Crystal  Space group  System  Theory  Remark  Result
Hf2AlC  R3m, #160  -  WC  doubtful: it includes the strain energy of another functional's geometry  energy of formation -0.72 eV per atom
K2RbBiF6  R3  +3% biaxial strain in the (11-20) plane, other dimensions held  DFT-PBEsol  without LO-TO splitting  top optical phonon 405 cm⁻¹
α-oxygen (O)  -  at 4.5 GPa  HSE06+D3  -  volume 13.3 Å³ per atom
MgIn2Se4  I-42m, #121  (110) biaxial strain, ε = +0.8%  DFT-HSE06  -  calculated smallest direct gap 1.946 eV; energy relative to the unstrained cell 0.778 meV/atom; mean in-plane stress, positive in tension 0.534 GPa
TaAsO5  P4/nmm, #129  -  DFT (LDA)  -  calculated band gap 3.53 eV
Ba3TiSe5  I4/mcm  -  DFT-PBEsol  -  elastic constant C13 30.32 GPa; elastic constant C33 67.38 GPa; elastic constant C44 29.04 GPa; Poisson's ratio (Hill average) 0.258; longitudinal speed of sound in a polycrystal 3.537 km/s; transverse speed of sound in a polycrystal 2.020 km/s
HgZn3S4  Cm, #8  -  PET-OMAD-S (machine-learned potential)  -  energy of formation -0.65 eV per atom
CdZn2Se3  P31m  -  Stillinger-Weber (force field)  -  volume 24.3 Å³ per atom
Ti3RhCo2  P4/mmm, #123  -  PBEsol+DMFT  -  largest lasting moment of a d shell in the paramagnet 0.430 μB; largest instantaneous moment of a d shell 1.623 μB; mass enhancement of the quasiparticles 1.482
TiZrSn2Sb2  P4mm  -  DFT-r2SCAN  without LO-TO splitting  top optical phonon 224 cm⁻¹
MgPtCuGa  F-43m, #216  -  rVV10+SOC  without LO-TO splitting  top optical phonon 274 cm⁻¹
NiAu3Al8  Pm-3m, #221  -  DFT-PBEsol  -  volume 17.2 Å³ per atom
TaCrSiC3  P3m1, #156  -  LAK  -  net moment 0.45 μB per atom
Mg3Ga2O6  R3m, #160  lattice fixed to that of Mg3In2O6  AK13  -  calculated smallest direct gap 2.847 eV
SrMgSe2  R-3m, #166  (0001) biaxial strain, ε = +1%  DFT-r2SCAN  -  lattice constant a 4.193 Å; lattice constant c 20.24 Å; density 4.362 g/cm³; mean distance to the nearest neighbour 2.893 Å; shortest distance from Se to its first shell of neighbours 2.829 Å; longest distance from Se to its first shell of neighbours 3.084 Å
CaMgPd2O6  Amm2, #38  -  DFT-HSE06  -  calculated smallest direct gap 2.836 eV
RbAlO2  I-42d, #122  -  MACE-MPA-0 (machine-learned potential)  -  shear modulus (Hill average) 30.04 GPa; Young's modulus (Hill average) 78.77 GPa; elastic constant C11 147.8 GPa; elastic constant C12 17.32 GPa; elastic constant C13 54.28 GPa; elastic constant C33 84.12 GPa
GaAl2PN2  P3m1, #156  -  PET-OMAD-S (machine-learned potential)  -  energy of formation -0.64 eV per atom
Sr3W2O9  R-3m, #166  -  SOGGA  -  calculated smallest direct gap 2.559 eV
Hf2CN4  P-3m1, #164  uniaxial [0001] strain of +2%  DFT-r2SCAN  -  calculated smallest direct gap 3.209 eV
BaBSe3  P1, #1  -  DFT-PBEsol  -  shear modulus (Hill average) 11.80 GPa; Young's modulus (Hill average) 30.59 GPa; Poisson's ratio (Hill average) 0.296; longitudinal speed of sound in a polycrystal 2.979 km/s; transverse speed of sound in a polycrystal 1.604 km/s
CuAg2  Fmmm  -  EAM (force field)  doubtful: the cells may differ in a second way, such as a distortion that only some of them made, so their differences needn't come from the stated change  volume 15.7 Å³ per atom
HfSi5C6  R3  +3% biaxial strain in the (0001) plane, other dimensions held  DFT-r2SCAN  -  mean distance to the nearest neighbour 1.931 Å; shortest distance from Si to its first shell of neighbours 1.888 Å; longest distance from Si to its first shell of neighbours 2.058 Å
K2Sn2PSb  P3m1, #156  -  MS2  doubtful: the gap is so narrow that the bands may be inverted  mean electron mass 0.14 electron masses